r2SCAN-D4//ωB97X-D3(BJ) run on gas-phase reaction MoH2Cp2 + cyclo[OSiH2OSiH2] → MoH(OSiH2OSiH3)Cp2, second reactant: a molecular model of a siloxane ring of two Si; surface modeled: silica (remark: not checked against measurements) finished: enthalpy of activation at 298 K (singlet pathway, from separated reactants) = 137.7 kJ mol⁻¹
B2GP-PLYP-D3(BJ)//ωB97X-D3(BJ) run on gas-phase DEA reaction GaH2Cl + e⁻ → GaH2 + Cl⁻ (remark: not checked against measurements) finished: thermochemical onset at 0 K = 1.04 eV
r2SCAN meta-GGA run on a-InGaZnO4 cooled at a rate of 3 × 10¹² K/s, Ga atom (bonded to 4 O; 2.57 Å from the defect) at interstitial H (charge +1; as a hydroxyl; nearest metals Zn at 2.4 Å, Zn at 2.4 Å, In at 2.5 Å, Ga at 2.6 Å and Ga at 2.9 Å) (remark: such values missed their lab check; a learned potential made the glass; includes a lasting rearrangement of the glass) finished: ⁷¹Ga quadrupole coupling constant (C_Q) = -13.9 MHz, electric field gradient asymmetry parameter = 0.73
B3LYP-D4/C-PCM with 12 explicit outer waters run on aqueous species NiBr(H2O)5⁺, octahedral coordination, spin triplet finished: mean bond length ⟨Ni–Br⟩ = 2.613 Å, d_avg(Ni–OH₂) = 2.105 Å, number of H-bonds donated to outer-shell waters = 9, number of hydrogen bonds donated to the solute by outer-shell water molecules = 7
HSE06 hybrid DFT run on HZO (space group Pc), fluorine-hydrogen pair (F_O–H_i), polar orthorhombic phase, Hf and Zr in alternate (001) planes, charge +1, spin 1/2, on the O site with 1 Hf and 2 Zr at a mean 2.11 Å, about C1 symmetry, nucleus: Hf with 7 O at 2.04 to 2.27 Å, 3.22 Å from the atom with the most spin (remark: hardly checked against measurements for such a metal; this charge is never the stable one; the isotropic part lacks core polarization) finished: smallest-magnitude principal value of the ¹⁷⁷Hf hyperfine tensor = -1.50 MHz, principal component of A(¹⁷⁷Hf) with the second-largest magnitude = -9.88 MHz, largest-magnitude principal value of the ¹⁷⁷Hf hyperfine tensor = -12.4 MHz
HSE06 ΔSCF on r2SCAN+rVV10 geometries run on pristine p(2×2)-reconstructed Si(100) with buckled dimers, Cl atom (bonded to Si of the surface) of the adsorbed product of the step SiMe3Cl → SiMe3* + Cl*, at a coverage of 0.85/nm² (remark: not checked against measurements; the product may have lower forms) finished: Cl 2p3/2 core-level shift vs. Si-bonded Cl in gaseous Me3SiCl = -1.31 eV
harmonic transition-state theory on optB88-vdW//rev-vdW-DF2 run on the reaction Ni(CH3N(CH3)CH2C(CH3)O)(dmap)* → Ni(dmap)* + CH3N(CH3)CH2C(CH3)O* on Si-terminated NiSi2(111), dmap: 1-dimethylamino-2-propoxide (remark: the same calculation in rev-vdW-DF2 missed its lab check on barriers) finished: lg(k_fwd/s⁻¹) at 200 °C = 8.9, lg(k_fwd/s⁻¹) at 300 °C = 9.6, lg(k_fwd/s⁻¹) at 400 °C = 10.1, log10 of the reverse reaction rate per site in s⁻¹ at unit coverages and 300 °C = -0.7
r2SCAN on HSE06 geometries run on alpha-Al2O3 (space group R-3c), Mg on Al's site next to a vacancy of Al, charge -1, spin 1/2, about C1 symmetry (remark: the ground state is unsure) finished: integrated spin density summed over all Al sites = -0.01 electrons, integrated spin density summed over all Mg sites = 0.00 electrons, integrated spin density summed over all O sites = 1.01 electrons
DFT-LDA run on polar orthorhombic (Pca21) HfO2 with Ce on 6.25% of the cation sites, (111) film at -1% biaxial strain, one quasi-random Hf30Ce2O64 cell, single domain, axis 1 the long one and 3 along the polarization as counted from fluorite (remark: not checked against measurements) finished: elastic constant C44 = 94 GPa, elastic constant C55 = 100 GPa, elastic constant C66 = 140 GPa
r2SCAN meta-GGA run on polar orthorhombic (Pca21) ZrO2 with Lu on 3.12% of the cation sites and Ta on 3.12% of the cation sites, zero stress, one Zr30LuTaO64 SQS supercell, coherent switching, oxygen moving across the cation planes, Pbcm pathway (remark: the same calculation in r2SCAN+rVV10 missed its lab check; real films switch at far lower fields) finished: intrinsic coercive field from max. dE/dP along the path, forward switching = 14.9 MV/cm, intrinsic coercive field for backward switching, from the steepest slope of the energy path = 15.0 MV/cm
HISS run on O vacancy with added F near the interface of SiO2 on Si0.75Ge0.25(001) strained to Si, d_int = 1.8 Å (in a-SiO2, from interface #1) (remark: one site in one model; its depth differs with its charge; not checked against measurements) finished: energy gain upon attaching an isolated fluorine atom with the electron chemical potential at the VBM of Si0.75Ge0.25 = 5.28 eV, energy released on binding a free F atom with the Fermi level in the middle of the Si0.75Ge0.25 band gap = 4.69 eV
RPBE//rev-vdW-DF2 run on Al(C2H5)2* + ScBr3* -> Al(C2H5)2Br* + ScBr2* on Al/Sc-terminated Al3Sc (111) finished: energy barrier measured from the isolated adsorbed reactants = 1.31 eV
HSE06-D3(BJ)//r2SCAN+rVV10 run on non-crystalline HfO2 with 6.7 surface OH groups per square nanometer, dichlorobis(cyclopentadienyl)hafnium adsorbed on a full inhibitor layer of acetylacetone (enol) (bound by Hacac + OH* → C5H7O2* + H2O; 3.3 per nm²), 1.19 nm² periodic slab model (remark: not checked against measurements; one patch of a glass that a learned potential made) finished: adsorption energy for molecular (undissociated) adsorption, negative if favorable = -0.81 eV
r2SCAN+rVV10 run on Si0.5Ge0.5(100)-(2×1), with one H on each dimer atom, after replacing 4.9 H per nm² by I, 1.23 nm² cell (remark: one random arrangement of the alloy) finished: mean Bader charge of added I bonded to 1 Ge = -0.32 e, average I–Ge bond length of added I bonded to 1 Ge = 2.538 Å
transition-state theory on r2SCAN+rVV10 run on non-crystalline SiO2 with 4.1 surface OH groups per square nanometer, HfCl4 adsorbed on a full inhibitor layer of 1,2,4-triazole (bound by triazole + OH* → C2H2N3* + H2O; 3.4 per nm²), A = 1.45 nm², P = 10 Pa (remark: not checked against measurements; one patch of a glass that a learned potential made; the slab has a lower form; with estimated vibrations) finished: common logarithm of the fraction of sites occupied by the intact molecule at equilibrium at 250 °C, disregarding reactions = 0.0
a collision-limit estimate on CCSD(T)//PBE0-D3(BJ) run on gas-phase reaction YCp2Br → YCp2 + Br (remark: not checked against measurements; the program warned about an electronic state) finished: upper bound on log10(k∞/s⁻¹) at 200 °C = -35.0, upper bound on log10(k∞/s⁻¹) at 300 °C = -25.7, upper bound on log10(k∞/s⁻¹) at 400 °C = -19.3
rev-vdW-DF2 run on one molybdenum atom incorporated on the silicon sublattice in the outermost plane of the silicon-terminated (011) face of PtSi, lattice constants ordered b < a < c, molybdenum displaced from the site upon relaxation (remark: this method missed its lab check on pure metals) finished: formation energy of substitutional Mo on the Si site (referenced to the elemental solids) = 2.92 eV, E_seg (vs. equivalent site 5.1 Å deep, negative when this site is preferred) = -0.23 eV
scalar-relativistic MP2 run on free pair of neutral helium and strontium atoms, lowest-energy state found, separate α and β spatial orbitals (remark: unlike r2SCAN's) finished: 2M_S at R = 0.5 Å = 0.00
PBE0-D3(BJ)//ωB97X-D3(BJ) run on F-loss channel forming SnF(NH2)⁻ in DEA to gaseous SnF2(NH2) (remark: not checked against measurements) finished: thermochemical onset at 0 K = 2.33 eV
PBEsol + Boltzmann transport with a constant mean free path run on ZrPtGa (space group P-62m), after r2SCAN structural relaxation (remark: not checked against measurements) finished: three-axis-averaged transverse orbital Δρ/ρ(0) at Bℓ = 100 T nm (ℓ the mean free path) = 0.87 %, three-axis-averaged transverse orbital Δρ/ρ(0) at Bℓ = 1000 T nm (ℓ the mean free path) = 43 %, orbital magnetoresistance with field parallel to current (average of three axes, B times mean free path = 100 T nm) = 0.61 %, orbital magnetoresistance with field parallel to current (average of three axes, B times mean free path = 1000 T nm) = 24 %
HSE06 on r2SCAN+rVV10 geometries run on 5-layer stack of BN in Ab Ba Ac Ba Ab stacking, site order: bottom to top, uppercase = anion (remark: not checked against measurements) finished: theoretical band-gap energy = 5.64 eV
a mean-field microkinetic model on RPBE//rev-vdW-DF2 (worse than guessing on published processes) run on Ni(CH2CHCH2)2/Al(CH3)2Cl/H2 thermal ALD of NiAl (dosed in that order) on Al/Ni-terminated NiAl(110), doses: 10 Pa for 2 s then 100 Pa for 10 s then 100 Pa for 10 s, with 5 s purges (remark: this model missed its lab check; growth from the precursor alone may be false; the model has no sink for the precursor's carbon, so any that stays limits growth; no growth of NiAl; that may be false, as this functional puts deposition too far uphill) finished: net Al deposition per ALD cycle at 100 °C = 0.00 atoms/nm², net Ni deposition per ALD cycle at 100 °C = 0.00 atoms/nm², net Al deposition per ALD cycle at 400 °C = 0.00 atoms/nm², net Ni deposition per ALD cycle at 400 °C = 0.00 atoms/nm²
harmonic transition-state theory on rev-vdW-DF2 run on C2H6(ads) → C2H5(ads) + H(ads) on CoAl(110) with mixed Al/Co termination (remark: this method missed its lab check on barriers) finished: lg(k_fwd/s⁻¹) at 200 °C = 6.7, lg(k_fwd/s⁻¹) at 300 °C = 7.5, lg(k_fwd/s⁻¹) at 400 °C = 8.1, log10 of the reverse reaction rate per site in s⁻¹ at unit coverages and 300 °C = 5.5, log10 of the fraction of gas-phase collisions with the surface that lead to reaction at 300 °C = -4.6
ωB97M-V//ωB97X-D3(BJ) run on gaseous HfHF, name: fluorohydridohafnium (remark: spin-contaminated) finished: cation relaxation energy (E_relaxed − E_neutral geometry) = -0.25 eV, anion energy change on optimisation from the neutral molecule's geometry = -0.04 eV
HSE06 on r2SCAN+rVV10 geometries run on wurtzite-structure GaN with 4.17% of its cation sites occupied by Sc, fully relaxed, single Ga46Sc2N48 SQS (remark: this method missed its lab check) finished: theoretical band-gap energy (counting any defect levels) = 3.36 eV
ωB97M-V without VV10//ωB97X-D3(BJ) run on gaseous Ta(OH), name: hydroxotantalum finished: permanent electric dipole moment = 1.33 D
PBE0-D3(BJ) run on gas-phase reaction SiCl4 + NH3 → SiCl3(NH2) + HCl finished: ΔH_298K for the reaction = 17.2 kJ mol⁻¹, entropy of reaction, ΔS_rxn (T = 298 K, P = 1 bar) = 21 J/(mol K)
harmonic transition-state theory on RPBE//rev-vdW-DF2 run on reaction Ru(EtCp)(dmpd)* → Ru(cyclo[C(CH2CH3)CCHCHCH])(dmpd)* + H* on Ru(10-15), dmpd: 2,4-dimethylpentadienyl (remark: the barrier may be far too high, as the path may not begin at the reactant's lowest pose) finished: lg(k_fwd/s⁻¹) at 200 °C = 2.8, lg(k_fwd/s⁻¹) at 300 °C = 4.6, lg(k_fwd/s⁻¹) at 400 °C = 5.8, log10 of the reverse reaction rate per site in s⁻¹ at unit coverages and 300 °C = -3.3, log10 of the fraction of gas-phase collisions with the surface that lead to reaction at 300 °C = -0.1
r2SCAN+rVV10 run on O-terminated TiN(111) (1 ML of O on the sites of the next N layer, with H on one third of the O atoms), surface O atom (bonded to 3 Ti; accepting an H bond from N; 0.1 Å below the adsorbate-free surface's top heavy atom) beside reacted trimethyl(pyrrolidino)silane (turned into C7H18NSi (with H from the slab, with no bond to the surface)), at a coverage of 1.08/nm² (remark: an idealized termination; other products may be lower) finished: O-Ti bond distance = 2.03 Å, H-to-acceptor distance in the hydrogen bond received from nitrogen = 1.50 Å
rev-vdW-DF2 run on SiCl2I2* dissociation to SiCl2I* + I* over Si-terminated TiSi(210) (lattice constants b < c < a) (remark: not checked against measurements; an adsorbate has partly split) finished: reaction energy with each species adsorbed separately = -0.82 eV
ωB97M-V//ωB97X-D3(BJ) run on gas-phase dissociation Y(OMe) → Y + OCH3 (remark: not checked against measurements; an atom's spin-orbit lowering may be too small) finished: energy required to break the bond at T = 0 K = 5.06 eV
r2SCAN+rVV10 run on rutile-type TiO2 with 2 substitutional Al on the Ti sublattice and 1 vacancy on the O sublattice per 8-formula-unit cell, lowest arrangement found, (110) film strained 50% of the way to the lattice of SnO2, space group P1 (remark: not checked against measurements) finished: Ti effective coordination number = 5, largest deviation of Ti from its ideal lattice site = 0.42 Å, largest deviation of O from its ideal lattice site = 0.30 Å